formula & symmetry & system & method & remark & result \\
\hline
zinc-blende CdTe & - & Cl_i migration, 1+ charge state & HSE & this method missed its lab check & migration energy E_m for 3D transport 0.66 eV \\
zinc-blende AlAs & F-43m & vacancy-mediated N diffusion on the As sublattice, 1+ charge state & HSE & - & migration barrier for 3D percolation 3.08 eV; highest transition-state energy among solute hops 3.08 eV \\
θ-Al2O3 & - & Cl_i migration, 1+ charge state & RPA+ on r²SCAN's orbitals & this method missed its lab check & diffusion barrier along [0 1 0] 0.32 eV \\
4H-SiC & - & Mn_i migration, 2+ charge state, unpaired electrons: 5 & RPA+ on r²SCAN's orbitals & this method missed its lab check & ΔE_m for migration in the (0 0 1) plane 2.48 eV \\
rutile TiO2 & - & vacancy-mediated N diffusion on the O sublattice, 1+ charge state & HSE & The test that the top is a first-order saddle didn't settle; this method missed its lab check & migration energy E_m for 3D transport 1.44 eV \\
SiGe & F-43m & Ru migration by the interstitial mechanism, ordered zinc-blende, charge 0, unpaired electrons: 2 & HSE & The search reached its limit of time before it had tried every likely hop, so a lower path is likelier than usual & migration barrier for 3D percolation 1.11 eV \\
Ag2CdSiSe2S2 & C2 & Ag migration by the interstitial mechanism, charge: 1, path: the easiest & HSE06 on a learned potential's paths & - & diffusion barrier 0.11 eV \\
C & - & Zr migration by the interstitial mechanism, diamond-cubic, charge 0 & RPA+ on r²SCAN's orbitals & r2SCAN's barrier changed by +0.37 eV from the smaller supercell to the larger, so it may not be converged in the cell's size & migration energy E_m for 3D transport 3.24 eV \\
rhombohedral LiTaO3 & R3c & Pd_i migration, neutral charge state & r²SCAN & In r2SCAN a form with the displaced host atom further from the guest, or the host further rearranged, lies up to 0.4 eV below the lowest compact form & ΔE_m for migration in the (0 0 1) plane 0.49 eV; upper limit of the migration energy for three-dimensional diffusion 0.67 eV \\
wurtzite GaN & P6_3mc & In_i migration, 1+ charge state & r²SCAN & In r2SCAN a form with the displaced host atom further from the guest, or the host further rearranged, lies up to 0.2 eV below the lowest compact form & ΔE_m for migration in the (0 0 1) plane 1.53 eV; upper limit of the migration energy for three-dimensional diffusion 2.40 eV \\
zinc-blende ZnTe & - & Li_i migration, 1+ charge state & r²SCAN & this method missed its lab check & migration energy E_m for 3D transport 0.35 eV \\
AlN & - & Si migration by the interstitial mechanism, wurtzite, charge +4 & RPA+ on HSE06's orbitals & r2SCAN's barrier changed by +0.40 eV from the smaller supercell to the larger, so it may not be converged in the cell's size; r2SCAN's value in the smaller cell, where this and the later corrections are taken, differs from the larger cell's by 0.41 eV; this method missed its lab check & ΔE_m for migration in the (0 0 1) plane 3.03 eV \\
rock-salt MgO & - & N_i migration, 1+ charge state, unpaired electrons: 2 & HSE & this method missed its lab check & migration energy E_m for 3D transport 2.66 eV \\
monoclinic HfO2 & - & Ta_i migration, 5+ charge state & HSE & r2SCAN's value in the smaller cell, where this and the later corrections are taken, differs from the larger cell's by 0.25 eV; this method missed its lab check & diffusion barrier along [1 0 1] 2.36 eV \\
bixbyite Sc2O3 & Ia-3 & vacancy-mediated Ti diffusion on the Sc sublattice, 2- charge state & r²SCAN & - & migration barrier for 3D percolation 2.87 eV; highest transition-state energy among solute hops 2.87 eV \\
Co & P63/mmc & In migration by the vacancy mechanism, hcp, on Co's site, paired with a vacancy of Co & r²SCAN & In r2SCAN this host's supercell distorts by itself, as its close-packed layers shift by about 0.02 Å into pairs, which gains about 0.3 eV & migration barrier for 3D percolation 1.07 eV; activation energy of diffusion 2.38 eV \\